Simulation summary

With G0W0 from r²SCAN, we obtain for Ge5Te4I (I4/mmm, no. 139) (start: r²SCAN) a hot-electron lifetime at 2 eV (G0W0) of 6.4 fs, an inelastic mean free path (IMFP) of 2 eV electrons from G₀W₀ of 7.8 nm, a hot-hole lifetime at 2 eV (G0W0) of 20.6 fs, an inelastic mean free path (IMFP) of 2 eV holes from G₀W₀ of 15.6 nm and an inelastic mean free path (IMFP) of 5 eV electrons from G₀W₀ of 1.7 nm.
Calculations on Ir4Si3As (Cmc21, no. 36) (start: r²SCAN) with G0W0 from r²SCAN yield a hot-electron lifetime at 2 eV (G0W0) of 12.7 fs, an inelastic mean free path (IMFP) of 2 eV electrons from G₀W₀ of 4.0 nm, a hot-hole lifetime at 2 eV (G0W0) of 7.0 fs, an inelastic mean free path (IMFP) of 2 eV holes from G₀W₀ of 1.5 nm and an inelastic mean free path (IMFP) of 5 eV electrons from G₀W₀ of 1.4 nm.
Calculations on RhGe2 (Fm-3m, no. 225) with G0W0 from r²SCAN yield a hot-electron lifetime at 2 eV (G0W0) of 12.0 fs, an inelastic mean free path (IMFP) of 2 eV electrons from G₀W₀ of 9.6 nm, an inelastic mean free path (IMFP) of 5 eV electrons from G₀W₀ of 2.1 nm, a hot-hole lifetime at 2 eV (G0W0) of 7.9 fs and an inelastic mean free path (IMFP) of 2 eV holes from G₀W₀ of 3.1 nm.
Calculations on Sn5As6 (R-3m, no. 166) (start: r²SCAN) with G0W0 from r²SCAN yield a hot-electron lifetime at 2 eV (G0W0) of 14.1 fs, an inelastic mean free path (IMFP) of 2 eV electrons from G₀W₀ of 10.8 nm, a hot-hole lifetime at 2 eV (G0W0) of 8.6 fs, an inelastic mean free path (IMFP) of 2 eV holes from G₀W₀ of 6.0 nm and an inelastic mean free path (IMFP) of 5 eV electrons from G₀W₀ of 2.2 nm.
With G0W0 from r²SCAN, we obtain for ZrTa2S6 (P-31m, no. 162) (start: r²SCAN) a hot-electron lifetime at 2 eV (G0W0) of 1.8 fs, an inelastic mean free path (IMFP) of 2 eV electrons from G₀W₀ of 0.5 nm, a hot-hole lifetime at 2 eV (G0W0) of 8.4 fs, an inelastic mean free path (IMFP) of 2 eV holes from G₀W₀ of 3.3 nm and an inelastic mean free path (IMFP) of 5 eV electrons from G₀W₀ of 0.7 nm.
With G0W0 from r²SCAN, we obtain for ZrTe3 (P21/m, no. 11) (start: r²SCAN) a hot-electron lifetime at 2 eV (G0W0) of 16.2 fs, an inelastic mean free path (IMFP) of 2 eV electrons from G₀W₀ of 4.4 nm, a hot-hole lifetime at 2 eV (G0W0) of 8.1 fs, an inelastic mean free path (IMFP) of 2 eV holes from G₀W₀ of 2.7 nm and an inelastic mean free path (IMFP) of 5 eV electrons from G₀W₀ of 1.3 nm.
Calculations on rock-salt InP (Fm-3m) with G0W0 from r²SCAN yield a hot-electron lifetime at 2 eV (G0W0) of 9.1 fs, an inelastic mean free path (IMFP) of 2 eV electrons from G₀W₀ of 12.2 nm, an inelastic mean free path (IMFP) of 5 eV electrons from G₀W₀ of 3.9 nm, a hot-hole lifetime at 2 eV (G0W0) of 3.5 fs and an inelastic mean free path (IMFP) of 2 eV holes from G₀W₀ of 3.5 nm.
With G0W0 from r²SCAN, we obtain for Mg2Re4Si5 (Ibam, no. 72) (start: r²SCAN) a hot-electron lifetime at 2 eV (G0W0) of 7.2 fs, an inelastic mean free path (IMFP) of 2 eV electrons from G₀W₀ of 1.6 nm, a hot-hole lifetime at 2 eV (G0W0) of 7.5 fs, an inelastic mean free path (IMFP) of 2 eV holes from G₀W₀ of 1.7 nm and an inelastic mean free path (IMFP) of 5 eV electrons from G₀W₀ of 1.1 nm.